1. AgP₂F₁₂ [P-1], free-standing 2D crystal, 1-layer-thick film: r2SCAN+D3(BJ) WF 9.84 eV
2. SnMgP, thin (10-11)-oriented layer, thickness ≈ 8 Å, indices referred to the ordered cell, Si substituted for the outermost Sn: r²SCAN WF 4.75 eV
3. Pd₂PtCo₃ [C2/m], (100)-oriented surface, 5.5 Å thick: r²SCAN WF 4.62 eV
4. Hf2Au3Cu, (110) film, about 7 Å thick, with Ag for the outermost Au: HSE06 WF 4.54 eV
5. AlMn₃Cr₂ [P4/mmm], (110)-oriented surface, 5.9 Å thick: PBEsol (remark: doubtful) WF 5.00 eV
6. GaRhSr [P4/nmm], (100)-oriented surface, 13.1 Å thick: HSE06 WF 2.81 eV
7. NbZr₂HfN₄ [P4/mmm], (110)-oriented surface, 9.0 Å thick: HSE03 WF 2.23 eV
8. Pt₅W [R32], (10-10)-oriented surface, 6.9 Å thick: PBEsol WF 5.20 eV
9. CuIr₂O₆ [P4₂/mnm], (100)-oriented surface, 4.5 Å thick: SOGGA WF 6.09 eV
10. Rh₅RuY₆ [Cmmm], (010)-oriented surface, 14.3 Å thick: r²SCAN WF 3.56 eV
11. Sn₂Cu [Pnma], (001)-oriented surface, 5.9 Å thick: LDA WF 4.59 eV
12. CoGe [Pnma], (001)-oriented surface, 12.1 Å thick: HISS WF 4.62 eV
13. ZnCoIr₂ [R3m], (11-20)-oriented surface, 4.0 Å thick: HSE06 WF 4.06 eV
14. Pd₂Ta [Immm], (100)-oriented surface, 7.1 Å thick: r²SCAN WF 4.45 eV
15. RuRh4Pt4 [I4/mmm], (100) surface, 16.3 Å film: PBEsol WF 4.93 eV
16. SiBiTe₃, Sn_Bi in a sheet, 25% Sn doping: PBEsol WF 4.80 eV
17. Pb₂MgSSe₂ [Imm2], (100)-oriented surface, 6.1 Å thick: PBEsol WF 4.20 eV
18. AgPd₄Ca₅ [P4/mmm], (101)-oriented surface, 13.7 Å thick: HSE06 WF 3.33 eV
19. TaMo2 [P4/mmm], (110) surface, 4.5 Å film: r2SCAN+SOC WF 4.52 eV
20. Nb₃N₂ [R-3c], (10-11)-oriented surface, 4.3 Å thick: HISS WF 3.13 eV
21. Zn₈Ir, thin (100)-oriented layer, ~8 Å slab cut parallel to {110} of the cubic parent structure, with Ag occupying the outermost Zn sites: optPBE-vdW WF 4.45 eV
22. Zr₃Hf₂Se₄Te₆ [Cm], free-standing 2D crystal, 1-layer-thick film: vdW-DF3-opt2 WF 5.08 eV
23. W₈Nb₂Ta [C2/m], (001)-oriented surface, 13.7 Å thick: r2SCAN+SOC WF 3.88 eV
24. Mo₄V [C2/m], (001)-oriented surface, 5.3 Å thick: r²SCAN WF 3.77 eV